Computed values

* F at the coincidence-site interface joining Mo(110) to TiN(001), optimal segregation site, A = 0.84 nm² per solute, coincidence lattice of 12:10 surface meshes, azimuthal rotation 26.2°, TiN strained by -1.9% and -4.1%: DFT-r2SCAN (remark: an idealized interface, with no sites tried inside the TiN) smallest F-Ti spacing around the F solute 2.04 Å, smallest F-Mo spacing around the F solute 2.24 Å, smallest F-N spacing around the F solute 2.65 Å, Q_Bader(F solute) -0.83 e, V_Vor(F solute) 12.8 Å^3